Computed values

Compound  Symmetry  Case  Functional  Remark  Formation energy [eV/atom]  measured
tetragonal CuNi₃  I4/mmm  -  PET-OMat-S (machine-learned potential)  -  0.03  -
monoclinic MoSi₆TiZr  P2  -  PBEsol  -  -0.62  -
orthorhombic ordered Na₀.₅Li₀.₅AuGe  Imm2  -  r2SCAN  -  -0.37  -
rhombohedral ordered PbSe₀.₅Te₀.₅  R3̄m  -  PBE  -  -0.53  -
monoclinic ordered NbNiGe₀.₅Si₁.₅  Pm  -  SevenNet-l3i5 (machine-learned potential)  doubtful: it relaxed to a cell whose proportions differ from the given one's by over 8%  -0.41  -
monoclinic ordered In₀.₂₅Ga₀.₅Al₀.₂₅As  Pm  -  PET-OMAD-S (machine-learned potential)  -  -0.30  -
VNbO4  Cmmm  -  PBE  doubtful: it includes the strain energy of another functional's geometry  -2.47  -
orthorhombic Au₂Se₃  Fdd2  -  PBE  -  -0.01  -
tetragonal CrHfN₂  P4/mmm  -  r2SCAN  doubtful: it includes the strain energy of another functional's geometry  -1.43  -
orthorhombic Ge₂TaTi  Pmm2  -  PBEsol  -  -0.37  -
trigonal Co₈TaTi₂W  P3m1  -  PET-OMat-S (machine-learned potential)  -  -0.20  -
orthorhombic B₃InN₄  Pmm2  -  rev-vdW-DF2  -  -0.16  -
orthorhombic O₂PbSTi  Amm2  -  SevenNet-l3i5 (machine-learned potential)  -  -1.76  -
monoclinic ordered SnS₁.₅Se₀.₅  Cm  Cm order with 38% unlike pairs  LDA  doubtful: it includes the strain energy of another functional's geometry  -0.47  -
rhombohedral ordered K₀.₅Li₀.₅BiO₃  R32  -  MACE-MPA-0 (machine-learned potential)  -  -1.24  -
half-Heusler CoMnSb  F4̄3m  -  PBEsol  -  0.36  -
Ta3VSe8  P3m1  -  PBE+D3(BJ)  -  -0.78  -
rhombohedral ordered YIn₀.₅Ga₀.₅O₃  R3  -  PBEsol  -  -2.66  -
trigonal Ca₃P₂  P3̄m1  -  PET-MAD-S 1.6 (machine-learned potential)  -  -1.32  Ca3P2 (phase not stated): formation enthalpy -494 kJ/mol
orthorhombic Mg₃SSe₂  Imm2  -  PET-OMAD-S (machine-learned potential)  -  -1.28  -
trigonal GaGe₂SbSe₅  P3m1  -  PET-OMat-S (machine-learned potential)  doubtful: it includes the strain energy of another functional's geometry  -0.27  -
orthorhombic BaO₆Pt₃  Cmmm  -  rev-vdW-DF2  doubtful: it includes the strain energy of another functional's geometry  -1.06  -
rhombohedral CaCdLi₄Sn₂  R3̄m  -  PBE  -  -0.40  -
Nb4CO3  Pmmm  -  PBEsol  -  -1.32  -
hexagonal AsBeIn  P6₃/mmc  -  revPBE  -  0.00  -
TiWVN3  Imm2  -  LAK  -  -0.90  -
tetragonal HfNbO₆Sr₂  I4/m  -  PBEsol  -  -3.21  -
rhombohedral ordered Hf₀.₂₅Zr₀.₇₅S₂  R3̄m  -  r2SCAN  -  -1.51  -
hexagonal SeTeTi  P6̄m2  -  LDA  -  -0.80  -
trigonal NbS₂Se₂W  P3m1  -  TPSS  doubtful: it includes the strain energy of another functional's geometry  -0.79  -
monoclinic ordered Hg₀.₁₂₅Mg₀.₈₇₅S₀.₇₅Se₀.₂₅  Cm  -  SevenNet-l3i5+D3(BJ) (machine-learned potential)  -  -1.27  -
In6GaP5As2  I4mm  -  LAK  doubtful: it includes the strain energy of another functional's geometry  -0.03  -